CdSiF6 (R-3) by DFT-r2SCAN => formation energy from the elements -3.09 eV per atom